Computed values

Task: estimate the r2SCAN result for YNaO$_{2}$ (space group C2/c, monoclinic).
Answer: nearest-neighbour bond length d(Y–O) 2.28 Å and nearest-neighbour bond length d(Na–O) 2.38 Å

Q: What does r2SCAN give for InGaS3 (space group P61)?
A: The nearest-neighbour bond length d(Ga–S) is 2.25 Å and the nearest-neighbour bond length d(In–S) is 2.50 Å.

Task: estimate the r2SCAN result for BaCdPF (space group P4/nmm).
Answer: nearest-neighbour bond length d(Ba–F) 2.64 Å and nearest-neighbour bond length d(Cd–P) 2.70 Å

Q: What does r²SCAN+rVV10 give for TbCsS$_{2}$ (space group R$\bar{3}$m, rhombohedral)?
A: The nearest-neighbour bond length d(Tb–S) is 2.78 Å and the nearest-neighbour bond length d(Cs–S) is 3.46 Å.

Task: estimate the r2SCAN result for Cr$_{5}$CsS$_{8}$ (space group C2/m, monoclinic).
Answer: nearest-neighbour bond length d(Cr–S) 2.36 Å and nearest-neighbour bond length d(Cs–S) 3.49 Å

Q: What does r²SCAN+U give for orthorhombic MnTbO$_{3}$?
A: The nearest-neighbour bond length d(Mn–O) is 1.91 Å and the nearest-neighbour bond length d(Tb–O) is 2.26 Å.

Task: estimate the r²SCAN+U result for MoSc$_{3}$O$_{7}$ (space group C222$_{1}$, orthorhombic).
Answer: nearest-neighbour bond length d(Mo–O) 1.88 Å and nearest-neighbour bond length d(Sc–O) 2.07 Å

Task: estimate the r2SCAN result for Li2SiF6 (space group P321).
Answer: nearest-neighbour bond length d(Si–F) 1.69 Å and nearest-neighbour bond length d(Li–F) 1.93 Å

Task: estimate the r2SCAN result for HfCu$_{2}$Ca$_{2}$S$_{5}$ (space group C2/m, monoclinic).
Answer: nearest-neighbour bond length d(Cu–S) 2.29 Å, nearest-neighbour bond length d(Hf–S) 2.55 Å and nearest-neighbour bond length d(Ca–S) 2.82 Å

Task: estimate the r2SCAN result for ZnEu$_{2}$P$_{2}$ (space group Cmc2$_{1}$, orthorhombic).
Answer: nearest-neighbour bond length d(Zn–P) 2.43 Å and nearest-neighbour bond length d(Eu–P) 2.86 Å

Q: What does r2SCAN give for SrLi$_{2}$GeS$_{4}$ (space group I$\bar{4}$2m, tetragonal)?
A: The nearest-neighbour bond length d(Ge–S) is 2.22 Å, the nearest-neighbour bond length d(Li–S) is 2.47 Å and the nearest-neighbour bond length d(Sr–S) is 3.09 Å.

Q: What does r2SCAN give for Tl4V2O7 (space group P-3m1)?
A: The nearest-neighbour bond length d(V–O) is 1.69 Å and the nearest-neighbour bond length d(Tl–O) is 2.47 Å.